According to DFT-LDA, SrRh$_{2}$P$_{2}$ (I4/mmm) (remark: without LO-TO splitting) has an ω$_{max}$(Γ) of 383 1/cm.

According to MACE-MPA-0 (machine-learned potential), Co$_{5}$As (Cmmm) has an average volume per atom of 11.3 Å³/atom.

At the HSE level, VNiAs (P-62m) shows a computed bandgap of 0.00 eV.

According to optPBE-vdW, CdHg$_{3}$Te$_{4}$ (I-42m) (applied [001]–[110] shear of +6.75%) has a lowest zone-centre optic mode frequency (negative when imaginary) of 11.66 1/cm.

According to HSE, NaSbW$_{2}$O$_{8}$ (I-4) has an enthalpy of formation of -1.89 eV per atom.

At the r²SCAN level, Ba$_{3}$MgN (Pm-3m) shows an enthalpy of formation of -0.27 eV per atom.

According to GGA-PBEsol, TaNiCuAl (F-43m) has an average volume per atom of 13.3 Å³/atom.

At the r²SCAN level, Sc$_{3}$Te$_{2}$Se (P-3m1) shows a lowest zone-centre optic mode frequency (negative when imaginary) of 95.35 1/cm.

At the r²SCAN level, Ga$_{2}$InNSb$_{2}$ (Imm2) shows an average volume per atom of 23.5 Å³/atom.

At the r²SCAN+rVV10 level, SrNiSi$_{2}$ (R-3m) shows a DOS within ~0.2 eV of E$_{F}$ of 0.299 states/eV per atom, a mean Fermi speed of 6.549 10⁵ m/s, a polarization-averaged intraband plasma energy of 4.535 eV, a free-carrier plasma energy in the ab plane of 5.034 eV, an unscreened plasma frequency along c of 3.322 eV and an orientationally averaged ρλ figure of merit of 17.61 10⁻¹⁶ Ω m².

At the r²SCAN level, Mg$_{3}$GaC (Pm-3m) shows an electron-phonon resistivity at 300 K of 12.2 μΩ-cm.

At the B1WC level, 3C-GeC shows a computed bandgap of 2.46 eV.